Within rev-vdW-DF2, IrF6 on C2H5-precovered Ir(111) (4.8 C2H5/nm²) (1.03 nm² surface supercell) is found to have a minimum adsorbate–surface F–Ir distance of 2.17 angstrom and a longest Ir-F bond length in the adsorbate of 2.03 angstrom. Within RPBE + harmonic transition-state theory on rescaled r2SCAN geometries and vibrations, migration of the S interstitial in MoSi2 (I4/mmm) (fastest direction, in the (001) plane, at 1 bar S2, assuming a dilute solution and no compound formation) (remark: not checked against measurements) is found to have a log10 permeability in atoms/(m·s) at 100 °C of -73.8, a log10 permeability in atoms/(m·s) at 400 °C of -33.2 and a log10 permeability in atoms/(m·s) at 800 °C of -14.4. zinc blende GaN with Ca on 12.5% of the cation sites and Sn on 12.5% of the cation sites (stress-free, one quasi-random Ga36Ca6Sn6N48 cell) was studied in PBEsol (remark: not checked against measurements), where its ΔE relative to wurtzite equals 13.7 meV per formula unit. The reaction Ta-O-H* + LaCp3 → Ta-O-La(C5H5)2* + CpH (next cycle's ligand exchange; following O-H* + TaCl5 → O-TaCl4* + HCl and then O-TaCl4* + H2O → O-TaCl3(OH)* + HCl and then O-TaCl3(OH)* + H2O → O-TaCl2(OH)2* + HCl and then O-TaCl2(OH)2* + H2O → O-TaCl(OH)3* + HCl and then O-TaCl(OH)3* + H2O → O-Ta(OH)4* + HCl; the grafted Ta is bonded to one O and one OH of the surface) on α-cristobalite SiO2(101) with 4.9 single silanols per nm² (1.63 nm² cell) was studied in rev-vdW-DF2//r2SCAN+rVV10 (remark: r2SCAN+rVV10 missed its lab check on barriers), where its activation energy E_a measured from the adsorbed state equals 0.26 eV, its ΔE_TS (vs. separated reactants) equals -1.18 eV, its reverse barrier height measured from the adsorbed product state equals 0.37 eV and its overall barrier for reaction and desorption, taken as the largest uphill energy difference from any earlier to any later state equals 0.70 eV. Within transition-state theory with Eckart tunneling on PBE0-D3(BJ)//ωB97X-D3(BJ), the gas-phase protolysis SiCl(CH3)3 + PH3 → CH3SiCl(CH3)PH2 + CH4 (remark: the same calculation in ωB97M-V missed its lab check on rates) is found to have a log₁₀[k_∞(100 °C)/(cm³ molec⁻¹ s⁻¹)] of -48.6, a log₁₀[k_∞(200 °C)/(cm³ molec⁻¹ s⁻¹)] of -41.3, a log₁₀[k_∞(300 °C)/(cm³ molec⁻¹ s⁻¹)] of -36.4 and a log₁₀[k_∞(400 °C)/(cm³ molec⁻¹ s⁻¹)] of -33.0. interstitial H near the interface of SiO2 on the polar faces of Al0.25Ga0.75N (1.0 Å into the amorphous SiO2 from interface 1, the metal face, (0001), of Al0.25Ga0.75N against SiO2, bonded to 1 O at charge +1, bonded to 1 Ga at charge -1, Fermi level at the VBM of Al0.25Ga0.75N, against H2 molecules) was studied in r2SCAN (remark: one site in one model; not checked against measurements), where its formation energy, charge state +1 equals -2.24 eV and its formation energy, charge state -1 equals 2.10 eV. Within r2SCAN ΔSCF on r2SCAN+rVV10 geometries, an N atom (bonded to H and 2 C, and to Hf of the surface; donating an H bond to O) of intact adsorbed HNEt2 on hydroxylated m-HfO2(-111) with terminal and bridging OH coverages of 2.3 and 2.3 nm⁻² (areal coverage of 0.76 per square nanometer) (remark: its lab check passed, but had no case like this) is found to have a BE(N 1s) relative to E_vac of the surface prior to adsorption (single-line experimental calibration) of 404.30 eV. The H_i–V_Al pair in AlAs (charge 0, C3v symmetry, local vibrational mode: the highest of 2, mainly a stretch of As-H) was studied in r2SCAN (remark: the ground state's spin is unsure), where its harmonic wavenumber equals 2218 1/cm, its vibrational wavenumber in the harmonic approximation using a cell with 64 sites and a single k point equals 2183 1/cm and its harmonic frequency with the defect's H replaced by D equals 1579 1/cm. The Y_Hf–Mg_Hf pair in HfO4Zr (Pc) (polar orthorhombic phase, Hf and Zr in alternate (001) planes, charge 0, spin 1/2, about C1 symmetry, nucleus: Zr with 7 O at 2.06 to 2.27 Å, 2.1 Å from the atom with the most spin) was studied in PBEsol on HSE06 geometries (remark: a lower, rearranged state exists; the isotropic part lacks core polarization), where its ⁹¹Zr anisotropic hyperfine coupling constant b (A∥ = a + 2b) equals -0.56 MHz. An ordered monolayer of the alcohol C12H26O (R-OH → RO* + ½ H2, R = dodecyl) on clean Cu(100) was studied in r2SCAN+rVV10 on rev-vdW-DF2 geometries (remark: not checked against measurements; a small difference, which magnifies errors), where its incremental reaction energy per added molecule (3.94 → 4.51 nm⁻², negative if exothermic) equals -1.8 eV and its incremental reaction energy per added molecule (4.51 → 5.26 nm⁻², negative if exothermic) equals -1.7 eV. Within LAK on r2SCAN geometries, an O atom (bonded to 3 In; to 4 In without the defect; 2.95 Å from the defect) at an O vacancy holding one H (charge +1; as H on metal; the missing O was bonded to 1 In and 2 Zn; nearest metals Zn at 1.8 Å, Zn at 1.9 Å, In at 2.0 Å, In at 3.2 Å and In at 3.7 Å) in amorphous In-Zn-O with In:Zn = 5:1 (remark: such values missed their lab check; a learned potential made the glass; the sign means little, as η is near 1) is found to have a NQCC C_Q for ¹⁷O of 3.03 MHz. V_O in a-In-Sn-O (In:Sn = 9:1) (site-averaged) was studied in HSE06 (relaxed in HSE06) + transition-state theory with r2SCAN prefactors (remark: a learned potential made the glass; not checked against measurements; leaves out hops that are too fast for the theory, which lowers the mean), where its log10 of the vacancy hop rate (s⁻¹), lowest-barrier hop, charge state +2, 100 °C equals 5.0, its log10 of the vacancy hop rate (s⁻¹), lowest-barrier hop, charge state +2, 250 °C equals 7.3 and its log10 of the vacancy hop rate (s⁻¹), lowest-barrier hop, charge state +2, 400 °C equals 8.6.